gaseous HfI(NMe2)3⁻, doublet, anion of: tris(dimethylamido)iodohafnium by ωB97X-D3(BJ) (remark: the ion is at best metastable) => zero-point energy E$_{ZP}$ 6.622 eV
gaseous Fe(C2Me2)(CO)3, name: (2-butyne)tricarbonyliron by ωB97X-D3(BJ) => zero-point energy E$_{ZP}$ 3.067 eV
gaseous RuBr2(CO)4⁺, doublet, cation of: dibromotetracarbonylruthenium by ωB97X-D3(BJ) => zero-point energy E$_{ZP}$ 1.000 eV
gaseous Sn(CH2tBu)Cl3⁺, doublet, cation of: trichloro(neopentyl)tin by ωB97X-D3(BJ) (remark: the ion is at best metastable) => zero-point energy E$_{ZP}$ 4.153 eV
gaseous AlCl(NMe3), name: chloro(trimethylamine)aluminium by ωB97X-D3(BJ) => zero-point energy E$_{ZP}$ 3.400 eV
gaseous [(InI3)2]⁺, doublet, rearranged, cation of: indium triiodide dimer by ωB97X-D3(BJ) => zero-point energy E$_{ZP}$ 0.129 eV, lowest harmonic vibrational wavenumber 25 1/cm, ω$_{max}$ (harmonic) 266 1/cm
gaseous ZnHCl⁺, doublet, cation of: chlorohydridozinc by ωB97X-D3(BJ) => zero-point energy E$_{ZP}$ 0.180 eV
gaseous BMe(OH), name: hydroxo(methyl)boron by ωB97X-D3(BJ) => zero-point energy E$_{ZP}$ 1.454 eV, lowest harmonic vibrational wavenumber 73 1/cm, ω$_{max}$ (harmonic) 3887 1/cm
gaseous Zr(CH2Ph)Cl3, name: (benzyl)trichlorozirconium by ωB97X-D3(BJ) => zero-point energy E$_{ZP}$ 3.336 eV
gaseous Mo(PMe3), name: (trimethylphosphine)molybdenum by ωB97X-D3(BJ) (remark: a ground state's spin is unsure) => zero-point energy E$_{ZP}$ 3.115 eV
gaseous SnH3Br⁺, doublet, cation of: bromotrihydridotin by ωB97X-D3(BJ) => zero-point energy E$_{ZP}$ 0.565 eV, lowest harmonic vibrational wavenumber 156 1/cm, ω$_{max}$ (harmonic) 2090 1/cm
gaseous SrI, name: strontium monoiodide by ωB97X-D3(BJ) (remark: the neutral has a lower form) => zero-point energy E$_{ZP}$ 0.013 eV, vibrational wavenumber in the harmonic approximation 210 1/cm
gaseous V(OiPr)2⁺, triplet, cation of: diisopropoxovanadium by ωB97X-D3(BJ) => zero-point energy E$_{ZP}$ 5.386 eV
gaseous Pd(CO)3, name: tricarbonylpalladium by ωB97X-D3(BJ) => zero-point energy E$_{ZP}$ 0.596 eV, lowest harmonic vibrational wavenumber 46 1/cm, ω$_{max}$ (harmonic) 2219 1/cm
gaseous HfCp2Me2⁺, doublet, cation of: bis(cyclopentadienyl)dimethylhafnium by ωB97X-D3(BJ) => zero-point energy E$_{ZP}$ 6.528 eV
gaseous InCl2(OSiMe3)⁻, doublet, anion of: dichloro(trimethylsiloxo)indium by ωB97X-D3(BJ) => zero-point energy E$_{ZP}$ 3.185 eV
gaseous Si2F6, name: hexafluorodisilane by ωB97X-D3(BJ) => zero-point energy E$_{ZP}$ 0.543 eV, lowest harmonic vibrational wavenumber 46 1/cm, ω$_{max}$ (harmonic) 990 1/cm
gaseous ZrF4(C2H4)⁺, doublet, in loosely held pieces, cation of: (ethylene)tetrafluorozirconium by ωB97X-D3(BJ) => zero-point energy E$_{ZP}$ 1.628 eV
gaseous B(SMe)3⁻, doublet, anion of: tris(methanethiolato)borane by ωB97X-D3(BJ) (remark: the ion is at best metastable) => zero-point energy E$_{ZP}$ 3.274 eV
gaseous OsI, name: osmium monoiodide by ωB97X-D3(BJ) => zero-point energy E$_{ZP}$ 0.015 eV, vibrational wavenumber in the harmonic approximation 235 1/cm
gaseous MoO2(OMe)⁻, singlet, anion of: methoxodioxomolybdenum by ωB97X-D3(BJ) => zero-point energy E$_{ZP}$ 1.274 eV, lowest harmonic vibrational wavenumber 64 1/cm, ω$_{max}$ (harmonic) 3048 1/cm
gaseous FeCl⁺, quintet, cation of: iron monochloride by ωB97X-D3(BJ) => zero-point energy E$_{ZP}$ 0.032 eV, vibrational wavenumber in the harmonic approximation 510 1/cm
gaseous WH2F3, name: trifluorodihydridotungsten by ωB97X-D3(BJ) => zero-point energy E$_{ZP}$ 0.613 eV, lowest harmonic vibrational wavenumber 131 1/cm, ω$_{max}$ (harmonic) 2111 1/cm
gaseous GaMe2(OtBu), name: (tert-butoxo)dimethylgallium by ωB97X-D3(BJ) => zero-point energy E$_{ZP}$ 5.401 eV
gaseous WO2(OMe), name: methoxodioxotungsten by ωB97X-D3(BJ) => zero-point energy E$_{ZP}$ 1.304 eV, lowest harmonic vibrational wavenumber 42 1/cm, ω$_{max}$ (harmonic) 3151 1/cm
gaseous WBr5, name: tungsten pentabromide by ωB97X-D3(BJ) => zero-point energy E$_{ZP}$ 0.124 eV, lowest harmonic vibrational wavenumber 24 1/cm, ω$_{max}$ (harmonic) 309 1/cm
gaseous TaCl4(OMe)⁺, doublet, cation of: tetrachloro(methoxo)tantalum by ωB97X-D3(BJ) => zero-point energy E$_{ZP}$ 1.296 eV
gaseous Si(SH)4, name: tetrakis(sulfanyl)silane by ωB97X-D3(BJ) => zero-point energy E$_{ZP}$ 1.111 eV
gaseous Fe(OAc)2⁻, quartet, rearranged, anion of: bis(acetato)iron by ωB97X-D3(BJ) => zero-point energy E$_{ZP}$ 2.760 eV
gaseous ZrMeCl2⁻, singlet, anion of: dichloro(methyl)zirconium by ωB97X-D3(BJ) (remark: a ground state's spin is unsure) => zero-point energy E$_{ZP}$ 0.952 eV, lowest harmonic vibrational wavenumber 66 1/cm, ω$_{max}$ (harmonic) 3096 1/cm
gaseous Sn(SH)2⁻, doublet, anion of: bis(sulfanyl)tin by ωB97X-D3(BJ) => zero-point energy E$_{ZP}$ 0.470 eV, lowest harmonic vibrational wavenumber 99 1/cm, ω$_{max}$ (harmonic) 2746 1/cm
gaseous BMe(NH3), name: ammine(methyl)boron by ωB97X-D3(BJ) => zero-point energy E$_{ZP}$ 2.066 eV